Relaxed structures from a DFT study of these cases:
- (1,3-cyclohexadiene)(p-cymene)ruthenium adsorbed on TiN(111), with a full layer of O in the places of the next N, and H on one O in three
- the reaction O-H* + Ru(cymene)(chd) → O-Ru(cymene)(chd·H)* (Ru(cymene)(chd) = (1,3-cyclohexadiene)(p-cymene)ruthenium) on TiN(111), with a full layer of O in the places of the next N, and H on one O in three
- the reaction O-H* + Ru(cymene)(chd) → O-Ru(chd)(cymene·H)* (Ru(cymene)(chd) = (1,3-cyclohexadiene)(p-cymene)ruthenium) on TiN(111), with a full layer of O in the places of the next N, and H on one O in three
- the reaction Ru(cymene)(chd) → Ru(cymene)* + chd (with further changes of bonds; Ru(cymene)(chd) = (1,3-cyclohexadiene)(p-cymene)ruthenium) on TiN(111), with a full layer of O in the places of the next N, and H on one O in three
- the reaction Ru(cymene)(chd) → C16H21Ru* + H* (by C-H scission; Ru(cymene)(chd) = (1,3-cyclohexadiene)(p-cymene)ruthenium) on TiN(111), with a full layer of O in the places of the next N, and H on one O in three

They can include metastable forms and reference structures, such as a clean host or a free molecule. Learned potentials proposed many of the starting structures, and made any amorphous part.

A slab (C16H26N36O24RuTi48), relaxed in r2SCAN+rVV10 with the first 48 atoms held:
151
Lattice="10.3475 0 0 -5.1737 8.9612 0 0 0 32.5" pbc="T T F"
O 1.725 0 6
O 6.898 0 6
O -0.862 1.494 6
O 4.312 1.494 6
O 1.725 2.987 6
O 6.898 2.987 6
O -0.862 4.481 6
O 4.312 4.481 6
O -3.449 5.974 6
O 1.725 5.974 6
O -0.862 7.468 6
O 4.312 7.468 6
Ti 3.449 0 6.95
Ti 8.623 0 6.95
Ti 0.862 1.494 6.95
Ti 6.036 1.494 6.95
Ti -1.725 2.987 6.95
Ti 3.449 2.987 6.95
Ti 0.862 4.481 6.95
Ti 6.036 4.481 6.95
Ti -1.725 5.974 6.95
Ti 3.449 5.974 6.95
Ti -4.312 7.468 6.95
Ti 0.862 7.468 6.95
N 0 0 8.17
N 5.174 0 8.17
N 2.587 1.494 8.17
N 7.761 1.494 8.17
N 0 2.987 8.17
N 5.174 2.987 8.17
N -2.587 4.481 8.17
N 2.587 4.481 8.17
N 0 5.974 8.17
N 5.174 5.974 8.17
N -2.587 7.468 8.17
N 2.587 7.468 8.17
Ti 1.725 0 9.389
Ti 6.898 0 9.389
Ti -0.862 1.494 9.389
Ti 4.312 1.494 9.389
Ti 1.725 2.987 9.389
Ti 6.898 2.987 9.389
Ti -0.862 4.481 9.389
Ti 4.312 4.481 9.389
Ti -3.449 5.974 9.389
Ti 1.725 5.974 9.389
Ti -0.862 7.468 9.389
Ti 4.312 7.468 9.389
N 0.86 1.496 10.612
N 6.033 1.497 10.613
N -1.721 2.987 10.612
N 3.454 2.987 10.612
N 0.86 4.477 10.612
N 6.034 4.477 10.612
N -1.727 5.977 10.612
N 3.448 5.978 10.613
N -4.307 7.467 10.613
N 0.867 7.467 10.612
N -1.727 8.957 10.611
N 3.447 8.956 10.612
Ti 2.586 1.494 11.832
Ti 7.759 1.492 11.834
Ti 0 2.986 11.847
Ti 5.175 2.989 11.849
Ti -2.587 4.478 11.833
Ti 2.588 4.479 11.835
Ti -0.001 5.974 11.833
Ti 5.173 5.974 11.837
Ti 0 8.958 11.833
Ti 5.172 8.958 11.834
Ti -2.586 7.468 11.85
Ti 2.586 7.468 11.851
N -0.859 1.503 13.066
N 4.317 1.501 13.067
N 1.712 2.987 13.063
N 6.886 2.984 13.066
N -0.857 4.469 13.066
N 4.316 4.468 13.068
N -3.446 5.984 13.066
N 1.731 5.983 13.068
N -0.874 7.467 13.065
N 4.301 7.466 13.072
N -3.444 8.947 13.065
N 1.731 8.949 13.067
Ti 3.484 0.056 14.25
Ti 0.901 1.426 14.237
Ti 3.367 2.986 14.25
Ti 0.902 4.546 14.248
Ti 6.072 4.544 14.241
Ti -1.692 5.916 14.244
Ti 0.782 7.468 14.247
Ti 8.663 0.066 14.252
Ti 6.075 1.422 14.25
Ti 8.541 2.986 14.25
Ti 3.491 5.905 14.254
Ti 5.965 7.465 14.262
O -0.001 0.001 15.266
O 2.585 1.493 15.253
O 7.76 1.492 15.267
O -2.585 4.477 15.259
O 2.584 4.479 15.271
O 0 5.968 15.263
O 5.177 5.968 15.277
O -0.002 8.96 15.27
O 0 2.982 15.384
O 5.17 2.984 15.386
O -2.584 7.472 15.396
O 2.586 7.468 15.382
H 0.008 2.949 16.348
H 5.16 2.979 16.35
H 2.554 7.466 16.346
H -2.578 7.492 16.379
H 6.877 5.438 17.149
H 1.265 0.349 17.179
H 3.831 0.583 17.317
H -1.003 5.702 17.279
H 1.179 6.123 17.484
H 0.66 7.753 17.934
C 1.789 0.411 18.125
C -3.006 5.65 18.103
H 4.706 5.914 18.12
C 3.208 0.541 18.204
C -1.598 5.793 18.181
C 1.18 6.86 18.292
H 2.22 7.116 18.518
H 1.042 4.223 19.138
C 5.036 5.702 19.139
Ru -2.55 7.638 19.074
C 6.526 5.821 19.246
C 1.149 0.223 19.391
H 4.707 4.69 19.397
C -0.976 6.114 19.412
H -5.07 8.88 19.353
C 3.713 0.487 19.541
C 0.519 6.291 19.546
H 4.794 0.398 19.644
H 4.538 6.395 19.82
C 1.168 4.959 19.938
H 2.239 5.084 20.111
H 0.675 7.002 20.367
H 3.274 2.36 20.508
C -3.189 6.065 20.502
C 1.518 1.073 20.589
C 3.035 1.294 20.633
H 0.981 2.03 20.555
C -1.793 6.206 20.581
H 0.72 4.549 20.845
H 6.551 6.208 21.388
H 1.179 0.566 21.497
H -1.332 6.457 21.53
H 3.441 1.003 21.605

A slab (C16H26N36O24RuTi48), relaxed in r2SCAN+rVV10 with the first 48 atoms held:
151
Lattice="10.3475 0 0 -5.1737 8.9612 0 0 0 32.5" pbc="T T F"
O 1.725 0 6
O 6.898 0 6
O -0.862 1.494 6
O 4.312 1.494 6
O 1.725 2.987 6
O 6.898 2.987 6
O -0.862 4.481 6
O 4.312 4.481 6
O -3.449 5.974 6
O 1.725 5.974 6
O -0.862 7.468 6
O 4.312 7.468 6
Ti 3.449 0 6.95
Ti 8.623 0 6.95
Ti 0.862 1.494 6.95
Ti 6.036 1.494 6.95
Ti -1.725 2.987 6.95
Ti 3.449 2.987 6.95
Ti 0.862 4.481 6.95
Ti 6.036 4.481 6.95
Ti -1.725 5.974 6.95
Ti 3.449 5.974 6.95
Ti -4.312 7.468 6.95
Ti 0.862 7.468 6.95
N 0 0 8.17
N 5.174 0 8.17
N 2.587 1.494 8.17
N 7.761 1.494 8.17
N 0 2.987 8.17
N 5.174 2.987 8.17
N -2.587 4.481 8.17
N 2.587 4.481 8.17
N 0 5.974 8.17
N 5.174 5.974 8.17
N -2.587 7.468 8.17
N 2.587 7.468 8.17
Ti 1.725 0 9.389
Ti 6.898 0 9.389
Ti -0.862 1.494 9.389
Ti 4.312 1.494 9.389
Ti 1.725 2.987 9.389
Ti 6.898 2.987 9.389
Ti -0.862 4.481 9.389
Ti 4.312 4.481 9.389
Ti -3.449 5.974 9.389
Ti 1.725 5.974 9.389
Ti -0.862 7.468 9.389
Ti 4.312 7.468 9.389
N 0.86 1.497 10.612
N 6.033 1.497 10.612
N -1.72 2.987 10.613
N 3.453 2.987 10.613
N 0.861 4.477 10.612
N 6.034 4.476 10.612
N -1.727 5.977 10.612
N 3.447 5.977 10.612
N -4.307 7.466 10.612
N 0.866 7.467 10.612
N -1.727 8.957 10.612
N 3.447 8.957 10.611
Ti 2.585 1.493 11.835
Ti 7.758 1.491 11.832
Ti 0.001 2.989 11.849
Ti 5.174 2.987 11.85
Ti -2.587 4.479 11.834
Ti 2.587 4.479 11.837
Ti -0.002 5.973 11.835
Ti 5.171 5.971 11.834
Ti -2.587 7.467 11.848
Ti 2.587 7.468 11.849
Ti -5.173 8.96 11.831
Ti 0 8.959 11.833
N -0.858 1.502 13.065
N 4.315 1.503 13.067
N 1.712 2.985 13.068
N 6.885 2.987 13.065
N -0.858 4.468 13.067
N 4.316 4.47 13.071
N -3.442 5.982 13.067
N 1.731 5.982 13.066
N -0.875 7.466 13.067
N 4.298 7.465 13.065
N 1.731 8.949 13.063
N -3.442 8.95 13.064
Ti 3.488 0.067 14.25
Ti 8.657 0.06 14.249
Ti 6.074 1.425 14.24
Ti 8.541 2.986 14.249
Ti 0.899 4.545 14.246
Ti 0.793 7.467 14.243
Ti 5.96 7.468 14.238
Ti 0.903 1.422 14.25
Ti 3.368 2.988 14.254
Ti 6.073 4.549 14.253
Ti -1.683 5.903 14.253
Ti 3.484 5.909 14.257
O 5.171 0 15.268
O 2.586 1.491 15.27
O 7.756 1.492 15.262
O 2.581 4.48 15.276
O 7.759 4.478 15.267
O -0.001 5.974 15.264
O 5.175 5.974 15.266
O -5.172 8.96 15.25
O -0.004 2.981 15.387
O 5.174 2.983 15.38
O -2.591 7.465 15.386
O 2.59 7.469 15.393
H 5.199 2.943 16.344
H -2.624 7.459 16.35
H -0.016 2.959 16.351
H 2.612 7.468 16.371
H 1.43 5.548 17.237
H 4.737 7.284 17.159
H 0.461 7.836 17.191
H 8.644 0.533 17.269
H 5.902 1.188 17.433
H 3.616 0.095 17.704
C 0.756 7.399 18.139
C 4.528 7.805 18.086
C 9.043 0.114 18.19
C 1.301 6.093 18.166
H 5.225 2.497 18.445
H 2.745 3.885 18.434
C 5.779 1.551 18.457
H 0.233 1.503 18.735
C 3.592 0.356 18.766
H 3.038 1.293 18.852
H 6.774 1.736 18.861
C 9.622 1.144 19.142
H 8.967 2.019 19.197
Ru 2.726 7.509 19.183
C 5.022 0.523 19.296
C 0.545 8.142 19.338
H -2.13 8.544 19.308
C 2.308 4.13 19.405
C 1.722 5.509 19.384
H 5.232 6.215 19.431
C 4.824 7.218 19.35
H 1.535 3.385 19.621
H 3.08 4.036 20.171
H 4.968 0.89 20.327
C 9.827 0.525 20.528
C 0.96 7.56 20.55
C 4.389 7.996 20.472
C 1.57 6.272 20.57
H 0.497 0.717 20.9
H 9.144 0.977 21.253
H 4.413 7.495 21.438
H 1.936 5.871 21.508
H 0.853 8.116 21.474

A slab (C16H26N36O24RuTi48), relaxed in r2SCAN+rVV10 with the first 48 atoms held:
151
Lattice="10.3475 0 0 -5.1737 8.9612 0 0 0 32.5" pbc="T T F"
O 1.725 0 6
O 6.898 0 6
O -0.862 1.494 6
O 4.312 1.494 6
O 1.725 2.987 6
O 6.898 2.987 6
O -0.862 4.481 6
O 4.312 4.481 6
O -3.449 5.974 6
O 1.725 5.974 6
O -0.862 7.468 6
O 4.312 7.468 6
Ti 3.449 0 6.95
Ti 8.623 0 6.95
Ti 0.862 1.494 6.95
Ti 6.036 1.494 6.95
Ti -1.725 2.987 6.95
Ti 3.449 2.987 6.95
Ti 0.862 4.481 6.95
Ti 6.036 4.481 6.95
Ti -1.725 5.974 6.95
Ti 3.449 5.974 6.95
Ti -4.312 7.468 6.95
Ti 0.862 7.468 6.95
N 0 0 8.17
N 5.174 0 8.17
N 2.587 1.494 8.17
N 7.761 1.494 8.17
N 0 2.987 8.17
N 5.174 2.987 8.17
N -2.587 4.481 8.17
N 2.587 4.481 8.17
N 0 5.974 8.17
N 5.174 5.974 8.17
N -2.587 7.468 8.17
N 2.587 7.468 8.17
Ti 1.725 0 9.389
Ti 6.898 0 9.389
Ti -0.862 1.494 9.389
Ti 4.312 1.494 9.389
Ti 1.725 2.987 9.389
Ti 6.898 2.987 9.389
Ti -0.862 4.481 9.389
Ti 4.312 4.481 9.389
Ti -3.449 5.974 9.389
Ti 1.725 5.974 9.389
Ti -0.862 7.468 9.389
Ti 4.312 7.468 9.389
N 0.861 1.497 10.612
N 6.033 1.497 10.612
N -1.72 2.987 10.612
N 3.453 2.987 10.613
N 0.859 4.476 10.612
N 6.034 4.476 10.612
N -1.727 5.978 10.612
N 3.446 5.977 10.612
N -4.307 7.468 10.612
N 0.866 7.468 10.612
N -1.727 8.958 10.612
N 3.447 8.957 10.612
Ti 0.001 0.001 11.833
Ti 5.174 -0.001 11.834
Ti 2.585 1.493 11.836
Ti 7.758 1.493 11.833
Ti 5.174 2.986 11.849
Ti -2.586 4.48 11.832
Ti 2.585 4.479 11.834
Ti -0.002 5.974 11.833
Ti 5.172 5.973 11.831
Ti -2.586 7.468 11.85
Ti 2.585 7.467 11.848
Ti 0.001 2.986 11.85
N -0.856 1.503 13.068
N 4.317 1.502 13.07
N 1.712 2.984 13.069
N 6.885 2.985 13.066
N -0.858 4.471 13.067
N 4.315 4.467 13.066
N -3.443 5.982 13.063
N 1.731 5.983 13.066
N -0.875 7.466 13.065
N 4.298 7.466 13.065
N -3.444 8.951 13.066
N 1.731 8.951 13.066
Ti 3.482 0.057 14.247
Ti 8.662 0.067 14.249
Ti 8.543 2.985 14.248
Ti 0.901 4.545 14.246
Ti 6.074 4.546 14.243
Ti 0.786 7.467 14.242
Ti 5.965 7.465 14.243
Ti 0.903 1.422 14.256
Ti 6.075 1.421 14.254
Ti 3.369 2.985 14.254
Ti -1.691 5.91 14.252
Ti 3.488 5.902 14.251
O 5.168 5.97 15.25
O 2.589 1.49 15.275
O 7.76 1.492 15.266
O 2.584 4.48 15.27
O 7.76 4.477 15.264
O 0 5.973 15.269
O -0.001 8.957 15.263
O 5.171 8.958 15.265
O -0.002 2.986 15.38
O 5.176 2.989 15.389
O -2.594 7.465 15.393
O 2.589 7.467 15.386
H -0.022 3.021 16.344
H 5.196 3.02 16.352
H -2.626 7.476 16.37
H 2.606 7.472 16.35
H 6.851 5.527 17.192
H -0.485 7.125 17.162
H 5.573 7.736 17.228
H 3.729 0.453 17.256
H -0.745 4.769 17.405
H 1.538 5.875 17.619
C 6.472 5.895 18.141
C 5.805 7.165 18.12
C -0.763 7.547 18.12
C -1.306 8.853 18.173
H -0.041 3.471 18.414
C -0.599 4.416 18.429
H 2.402 2.082 18.488
H 4.938 4.49 18.65
C 1.588 5.627 18.683
H 2.153 4.695 18.767
H -1.584 4.229 18.856
H 6.559 3.933 19.032
C 5.912 4.815 19.048
C 0.171 5.452 19.247
H 2.141 6.409 19.208
Ru -2.717 7.417 19.188
C -0.534 6.79 19.308
C 3.453 0.457 19.402
C 2.862 1.833 19.446
C 5.536 7.682 19.42
H 3.637 2.58 19.648
H 5.122 8.675 19.564
H 2.108 1.918 20.23
H 0.251 5.086 20.277
C 5.755 5.354 20.473
C 6.003 6.849 20.489
C -0.931 7.359 20.532
C -1.546 8.643 20.578
H 4.755 5.131 20.873
H 6.47 4.873 21.146
H -0.808 6.792 21.448
H 3.275 0.07 21.527
H 6.001 7.299 21.48

A slab (C16H26N36O24RuTi48), relaxed in r2SCAN+rVV10 with the first 48 atoms held:
151
Lattice="10.3475 0 0 -5.1737 8.9612 0 0 0 32.5" pbc="T T F"
O 1.725 0 6
O 6.898 0 6
O -0.862 1.494 6
O 4.312 1.494 6
O 1.725 2.987 6
O 6.898 2.987 6
O -0.862 4.481 6
O 4.312 4.481 6
O -3.449 5.974 6
O 1.725 5.974 6
O -0.862 7.468 6
O 4.312 7.468 6
Ti 3.449 0 6.95
Ti 8.623 0 6.95
Ti 0.862 1.494 6.95
Ti 6.036 1.494 6.95
Ti -1.725 2.987 6.95
Ti 3.449 2.987 6.95
Ti 0.862 4.481 6.95
Ti 6.036 4.481 6.95
Ti -1.725 5.974 6.95
Ti 3.449 5.974 6.95
Ti -4.312 7.468 6.95
Ti 0.862 7.468 6.95
N 0 0 8.17
N 5.174 0 8.17
N 2.587 1.494 8.17
N 7.761 1.494 8.17
N 0 2.987 8.17
N 5.174 2.987 8.17
N -2.587 4.481 8.17
N 2.587 4.481 8.17
N 0 5.974 8.17
N 5.174 5.974 8.17
N -2.587 7.468 8.17
N 2.587 7.468 8.17
Ti 1.725 0 9.389
Ti 6.898 0 9.389
Ti -0.862 1.494 9.389
Ti 4.312 1.494 9.389
Ti 1.725 2.987 9.389
Ti 6.898 2.987 9.389
Ti -0.862 4.481 9.389
Ti 4.312 4.481 9.389
Ti -3.449 5.974 9.389
Ti 1.725 5.974 9.389
Ti -0.862 7.468 9.389
Ti 4.312 7.468 9.389
N 0.86 1.496 10.612
N 6.034 1.496 10.612
N -1.721 2.986 10.612
N 3.453 2.987 10.612
N 0.86 4.477 10.612
N 6.034 4.476 10.611
N -1.727 5.978 10.612
N 3.446 5.978 10.612
N -4.307 7.467 10.613
N 0.866 7.468 10.613
N -1.726 8.957 10.612
N 3.447 8.956 10.612
Ti 5.174 0 11.838
Ti 2.586 1.493 11.834
Ti 7.759 1.49 11.834
Ti 0 2.987 11.848
Ti 5.173 2.987 11.849
Ti -2.586 4.479 11.831
Ti 2.586 4.479 11.833
Ti -0.001 5.975 11.834
Ti 5.171 5.972 11.832
Ti -2.586 7.469 11.849
Ti 5.173 8.959 11.834
Ti 2.586 7.467 11.851
N -0.856 1.501 13.067
N 4.319 1.502 13.067
N 1.712 2.986 13.067
N 6.885 2.984 13.064
N -0.855 4.469 13.065
N 4.318 4.469 13.063
N -3.444 5.983 13.065
N 1.728 5.983 13.067
N -0.875 7.466 13.068
N 4.298 7.468 13.067
N -3.445 8.948 13.066
N 1.729 8.951 13.072
Ti 3.485 0.064 14.245
Ti 3.38 2.985 14.242
Ti 8.545 2.985 14.242
Ti 6.07 4.543 14.247
Ti -1.684 5.903 14.249
Ti 3.489 5.906 14.242
Ti 8.659 0.068 14.255
Ti 0.903 1.421 14.251
Ti 6.072 1.43 14.26
Ti 0.9 4.548 14.25
Ti 0.782 7.467 14.253
Ti 5.955 7.465 14.251
O 7.762 4.475 15.249
O 5.168 -0.001 15.276
O 2.584 1.493 15.258
O 7.762 1.494 15.269
O 2.583 4.48 15.266
O -0.002 5.97 15.272
O 5.17 5.97 15.265
O 5.172 8.958 15.267
O -0.004 2.982 15.385
O 5.178 2.999 15.394
O -2.589 7.461 15.387
O 2.587 7.464 15.384
H -0.032 2.965 16.349
H 2.605 7.426 16.348
H 5.235 3.052 16.367
H -2.596 7.435 16.35
H 4.186 1.149 17.11
H 3.06 3.382 17.145
H 7.103 2.987 17.256
H 6.392 5.4 17.41
H 3.007 5.585 17.452
H 0.788 4.462 17.756
H -2.266 5.241 17.863
C 3.903 1.593 18.055
C 3.271 2.87 18.076
C 6.888 3.48 18.202
C 7.055 4.989 18.176
H 0.134 8.326 18.248
C 2.96 5.888 18.501
H 2.426 6.842 18.574
C 0.788 4.671 18.83
H 3.982 6.026 18.855
H 0.228 5.598 18.974
C 4.16 0.873 19.245
H -1.197 7.7 19.227
C -0.412 8.463 19.183
H 7.697 1.741 19.322
C 2.933 3.485 19.295
H 0.26 3.869 19.349
C 2.232 4.825 19.324
C 7.235 2.722 19.367
Ru 5.114 2.918 19.371
H 6.061 6.449 19.447
C 6.727 5.587 19.546
H -2.71 5.964 20.033
H 0.267 8.284 20.02
C 6.096 4.532 20.435
H 2.208 5.153 20.369
C 3.83 1.495 20.476
C 3.242 2.785 20.5
C 6.791 3.288 20.599
H 5.586 4.914 21.318
H 4.056 0.992 21.41
H 6.904 2.765 21.542
H 3.04 3.261 21.453

A slab (C16H26N36O24RuTi48), relaxed in r2SCAN+rVV10 with the first 48 atoms held:
151
Lattice="10.3475 0 0 -5.1737 8.9612 0 0 0 32.5" pbc="T T F"
O 1.725 0 6
O 6.898 0 6
O -0.862 1.494 6
O 4.312 1.494 6
O 1.725 2.987 6
O 6.898 2.987 6
O -0.862 4.481 6
O 4.312 4.481 6
O -3.449 5.974 6
O 1.725 5.974 6
O -0.862 7.468 6
O 4.312 7.468 6
Ti 3.449 0 6.95
Ti 8.623 0 6.95
Ti 0.862 1.494 6.95
Ti 6.036 1.494 6.95
Ti -1.725 2.987 6.95
Ti 3.449 2.987 6.95
Ti 0.862 4.481 6.95
Ti 6.036 4.481 6.95
Ti -1.725 5.974 6.95
Ti 3.449 5.974 6.95
Ti -4.312 7.468 6.95
Ti 0.862 7.468 6.95
N 0 0 8.17
N 5.174 0 8.17
N 2.587 1.494 8.17
N 7.761 1.494 8.17
N 0 2.987 8.17
N 5.174 2.987 8.17
N -2.587 4.481 8.17
N 2.587 4.481 8.17
N 0 5.974 8.17
N 5.174 5.974 8.17
N -2.587 7.468 8.17
N 2.587 7.468 8.17
Ti 1.725 0 9.389
Ti 6.898 0 9.389
Ti -0.862 1.494 9.389
Ti 4.312 1.494 9.389
Ti 1.725 2.987 9.389
Ti 6.898 2.987 9.389
Ti -0.862 4.481 9.389
Ti 4.312 4.481 9.389
Ti -3.449 5.974 9.389
Ti 1.725 5.974 9.389
Ti -0.862 7.468 9.389
Ti 4.312 7.468 9.389
N 0.86 1.497 10.612
N 6.034 1.496 10.612
N -1.721 2.987 10.613
N 3.453 2.987 10.611
N 0.86 4.476 10.611
N 6.034 4.476 10.612
N -1.728 5.977 10.613
N 3.448 5.978 10.612
N -4.307 7.467 10.613
N 0.866 7.467 10.613
N -1.727 8.956 10.612
N 3.447 8.957 10.612
Ti 2.587 1.492 11.832
Ti 7.759 1.493 11.834
Ti -0.001 2.988 11.849
Ti 5.174 2.987 11.849
Ti 2.586 4.479 11.831
Ti 7.759 4.479 11.838
Ti -0.002 5.973 11.834
Ti 5.175 5.974 11.833
Ti 2.588 7.468 11.847
Ti -5.173 8.959 11.834
Ti -0.001 8.959 11.833
Ti -2.586 7.467 11.851
N -0.856 1.502 13.066
N 4.316 1.502 13.063
N 1.711 2.985 13.065
N 6.885 2.988 13.067
N -0.856 4.47 13.068
N 4.319 4.469 13.064
N -3.445 5.981 13.072
N 1.729 5.984 13.064
N -0.875 7.465 13.067
N 4.299 7.468 13.067
N -3.444 8.948 13.067
N 1.73 8.95 13.067
Ti 3.485 0.066 14.244
Ti 6.07 1.433 14.241
Ti 3.375 2.984 14.246
Ti 8.546 2.985 14.243
Ti 0.901 4.549 14.25
Ti 3.488 5.906 14.241
Ti 0.782 7.466 14.249
Ti 8.663 0.069 14.252
Ti 0.903 1.423 14.251
Ti 6.07 4.541 14.261
Ti -1.686 5.903 14.253
Ti 5.956 7.464 14.253
O 2.587 4.482 15.249
O 2.588 1.49 15.265
O 7.759 1.488 15.257
O 7.76 4.475 15.275
O 0.001 5.971 15.272
O 5.169 5.972 15.269
O -0.002 8.956 15.266
O 5.173 8.959 15.267
O 0.003 2.987 15.386
O 5.159 2.984 15.393
O -2.587 7.468 15.385
O 2.59 7.465 15.385
H 2.618 7.448 16.349
H -2.569 7.498 16.349
H 0.026 2.993 16.35
H 5.081 3.006 16.367
H 5.893 0.973 17.141
H 7.261 3.065 17.106
H 4.192 4.663 17.236
H 2.451 2.85 17.423
H -1.203 8.826 17.466
H 0.88 7.444 17.721
H 1.754 4.401 17.863
C 6.227 1.414 18.072
C 7.017 2.599 18.052
C 2.484 3.639 18.18
C 3.878 4.242 18.189
H -2.103 4.929 18.243
C -1.424 8.61 18.514
H -1.978 7.665 18.575
C 0.718 7.331 18.797
H 3.119 0.452 18.894
H 0.198 6.382 18.943
C 7.508 3.184 19.242
H -0.9 4.092 19.229
C -1.953 4.389 19.181
C 5.856 0.817 19.29
C 4.374 4.93 19.342
H 4.997 5.817 19.283
H 1.686 7.27 19.3
C -0.127 8.501 19.317
Ru 5.258 2.991 19.363
H 1.718 2.067 19.475
C 2.137 3.074 19.559
H 1.362 3.684 20.044
H -2.141 5.069 20.014
C 3.372 3.059 20.441
H -0.384 8.305 20.364
C 6.308 1.435 20.495
C 7.134 2.586 20.472
C 4.112 4.278 20.582
H 3.298 2.438 21.332
H 5.995 1.023 21.447
H 7.457 3.032 21.406
H 4.518 4.646 21.518

A slab (C16H26N36O24RuTi48), relaxed in r2SCAN+rVV10 with the first 48 atoms held:
151
Lattice="10.3475 0 0 -5.1737 8.9612 0 0 0 32.5" pbc="T T F"
O 1.725 0 6
O 6.898 0 6
O -0.862 1.494 6
O 4.312 1.494 6
O 1.725 2.987 6
O 6.898 2.987 6
O -0.862 4.481 6
O 4.312 4.481 6
O -3.449 5.974 6
O 1.725 5.974 6
O -0.862 7.468 6
O 4.312 7.468 6
Ti 3.449 0 6.95
Ti 8.623 0 6.95
Ti 0.862 1.494 6.95
Ti 6.036 1.494 6.95
Ti -1.725 2.987 6.95
Ti 3.449 2.987 6.95
Ti 0.862 4.481 6.95
Ti 6.036 4.481 6.95
Ti -1.725 5.974 6.95
Ti 3.449 5.974 6.95
Ti -4.312 7.468 6.95
Ti 0.862 7.468 6.95
N 0 0 8.17
N 5.174 0 8.17
N 2.587 1.494 8.17
N 7.761 1.494 8.17
N 0 2.987 8.17
N 5.174 2.987 8.17
N -2.587 4.481 8.17
N 2.587 4.481 8.17
N 0 5.974 8.17
N 5.174 5.974 8.17
N -2.587 7.468 8.17
N 2.587 7.468 8.17
Ti 1.725 0 9.389
Ti 6.898 0 9.389
Ti -0.862 1.494 9.389
Ti 4.312 1.494 9.389
Ti 1.725 2.987 9.389
Ti 6.898 2.987 9.389
Ti -0.862 4.481 9.389
Ti 4.312 4.481 9.389
Ti -3.449 5.974 9.389
Ti 1.725 5.974 9.389
Ti -0.862 7.468 9.389
Ti 4.312 7.468 9.389
N 0.86 1.496 10.613
N 6.033 1.497 10.612
N -1.721 2.987 10.611
N 3.454 2.986 10.612
N 0.861 4.476 10.611
N 6.033 4.477 10.613
N -1.727 5.978 10.613
N 3.448 5.977 10.613
N -4.307 7.467 10.612
N 0.867 7.467 10.611
N -1.727 8.956 10.612
N 3.447 8.957 10.611
Ti 2.586 1.492 11.834
Ti 7.76 1.494 11.832
Ti 0.001 2.988 11.847
Ti 5.174 2.987 11.85
Ti -2.587 4.479 11.834
Ti 2.588 4.478 11.833
Ti 0 5.974 11.833
Ti 5.173 5.974 11.838
Ti 2.587 7.468 11.849
Ti -0.001 8.959 11.833
Ti 5.174 8.957 11.835
Ti -2.588 7.468 11.85
N -0.857 1.503 13.066
N 4.316 1.503 13.067
N 1.713 2.983 13.065
N 6.885 2.988 13.067
N -0.857 4.467 13.064
N 4.317 4.469 13.07
N -3.446 5.983 13.069
N 1.729 5.984 13.064
N -0.873 7.467 13.066
N 4.3 7.467 13.067
N -3.443 8.947 13.069
N 1.729 8.949 13.063
Ti 8.658 0.059 14.247
Ti 0.901 1.422 14.248
Ti 6.075 1.425 14.242
Ti 0.901 4.543 14.239
Ti -1.689 5.904 14.241
Ti 3.482 5.915 14.244
Ti 3.489 0.067 14.252
Ti 3.367 2.986 14.253
Ti 8.541 2.986 14.251
Ti 6.075 4.548 14.256
Ti 0.788 7.469 14.253
Ti 5.954 7.467 14.257
O 10.344 -0.001 15.268
O 2.586 1.49 15.267
O 7.762 1.494 15.252
O -2.585 4.479 15.272
O 2.582 4.476 15.258
O 0.002 5.968 15.261
O 5.171 5.97 15.275
O -0.002 8.958 15.266
O 0 2.984 15.383
O 5.175 2.981 15.388
O -2.584 7.465 15.385
O 2.579 7.475 15.395
H 0.012 2.967 16.347
H -2.554 7.455 16.348
H 5.196 2.947 16.352
H 2.576 7.545 16.369
H 3.683 5.655 17.121
H 1.191 5.789 17.208
H 8.712 0.159 17.29
H 6.277 0.726 17.365
H -0.991 6.151 17.421
H 7.198 2.104 17.941
C 3.178 5.63 18.077
C 1.754 5.706 18.129
C 8.159 0.199 18.226
C 6.914 1.068 18.184
H 5.813 5.764 18.194
H -0.59 7.615 18.329
C -1.07 6.636 18.397
H -0.808 3.889 18.482
H -2.131 6.771 18.629
C 5.451 5.361 19.142
H 5.739 4.304 19.185
C 3.964 5.505 19.244
H 10.059 0.115 19.376
C 8.975 0.161 19.403
H 5.117 0.709 19.357
C 1.088 5.715 19.37
Ru 2.634 7.338 19.402
C 6.161 0.996 19.516
C -0.994 4.355 19.455
C -0.418 5.776 19.479
H -2.075 4.37 19.61
H 6.133 1.981 20.005
H 5.96 5.873 19.961
H -0.545 3.721 20.222
C 1.652 8.958 20.441
C 3.295 5.524 20.493
H -0.643 6.221 20.455
C 8.247 0.05 20.622
C 1.884 5.637 20.553
H 1.07 8.688 21.321
H 3.869 5.478 21.412
H 1.394 5.697 21.519
H 3.573 8.877 21.576
